DFT results

| Compound | System | Theory | Remark | Result |
|---|---|---|---|---|
| two-atom system of uncharged Ni and Se in free space | lowest-energy state found, with respect to the isolated atoms | scalar-relativistic MP2 | not checked against measurements; less sure, as one determinant describes the pair poorly | V(r = 1.8 Å) -1.779 eV; V(r = 2 Å) -2.793 eV |
| an isolated pair of neutral Sb and Re atoms | lowest electronic state found, relative to the separate atoms | scalar-relativistic MP2 | not checked against measurements; lacks spin-orbit coupling, which matters here | V(r = 1.1 Å) 191.1 eV; V(r = 1.2 Å) 124.1 eV; V(r = 1.3 Å) 80.94 eV; V(r = 1.4 Å) 53.23 eV; V(r = 1.5 Å) 35.14 eV; V(r = 1.6 Å) 22.33 eV |
| two-atom system of uncharged Tc and Ta in free space | lowest-energy state found, with respect to the isolated atoms | scalar-relativistic MP2 | not checked against measurements; lacks spin-orbit coupling, which matters here | V(r = 1.2 Å) 68.53 eV |
| two-atom system of uncharged C and Mg in free space | lowest-energy state found, with respect to the isolated atoms | scalar-relativistic CCSD(T) | not checked against measurements | V(r = 0.3 Å) 808.7 eV; V(r = 0.35 Å) 571.1 eV; V(r = 0.4 Å) 409.2 eV; V(r = 0.45 Å) 297.8 eV; V(r = 0.5 Å) 219.9 eV; V(r = 0.6 Å) 125.9 eV |
| an isolated pair of neutral He and Se atoms | lowest electronic state found, relative to the separate atoms | scalar-relativistic PBE0 | not checked against measurements | V(r = 2.2 Å) 0.358 eV; V(r = 2.4 Å) 0.178 eV; V(r = 2.6 Å) 0.085 eV; V(r = 2.8 Å) 0.038 eV |
| an isolated pair of neutral Be and Cu atoms | lowest electronic state found, relative to the separate atoms | scalar-relativistic MP2 | not checked against measurements | V(r = 0.1 Å) 8267.2 eV; V(r = 0.125 Å) 5765.7 eV; V(r = 0.15 Å) 4201.8 eV; V(r = 0.2 Å) 2403.3 eV; V(r = 0.25 Å) 1472.9 eV; V(r = 0.3 Å) 957.7 eV |
| two-atom system of uncharged H and Sn in free space | lowest-energy state found, with respect to the isolated atoms | scalar-relativistic MP2 | not checked against measurements | V(r = 1.2 Å) 1.783 eV; V(r = 1.3 Å) -0.056 eV; V(r = 1.4 Å) -1.208 eV |
| two-atom system of uncharged C and Lu in free space | lowest-energy state found, with respect to the isolated atoms | scalar-relativistic MP2 | not checked against measurements; less sure, as one determinant describes the pair poorly | V(r = 1.3 Å) 6.056 eV |
| two-atom system of uncharged Si and Mo in free space | lowest-energy state found, with respect to the isolated atoms | scalar-relativistic PBE0 | not checked against measurements | V(r = 1.8 Å) 0.358 eV; V(r = 2 Å) -1.458 eV; V(r = 2.2 Å) -1.903 eV |
| an isolated pair of neutral Be and Tl atoms | lowest electronic state found, relative to the separate atoms | scalar-relativistic CCSD(T) | not checked against measurements | V(r = 0.3 Å) 2128.2 eV; V(r = 0.35 Å) 1458.1 eV; V(r = 0.4 Å) 1025.8 eV; V(r = 0.45 Å) 742.2 eV; V(r = 0.5 Å) 551.8 eV; V(r = 0.6 Å) 325.5 eV |
| two-atom system of uncharged Ne and Y in free space | lowest-energy state found, with respect to the isolated atoms | scalar-relativistic ωB97M-V | not checked against measurements | V(r = 3 Å) 0.094 eV; V(r = 3.25 Å) 0.047 eV |
| two-atom system of uncharged V and Au in free space | lowest-energy state found, with respect to the isolated atoms | scalar-relativistic r2SCAN | not checked against measurements; r2SCAN's free V atom has a configuration that isn't the lowest in CCSD(T) | V(r = 1.6 Å) 8.660 eV; V(r = 1.8 Å) 1.793 eV; V(r = 2 Å) -1.197 eV; V(r = 2.2 Å) -2.433 eV |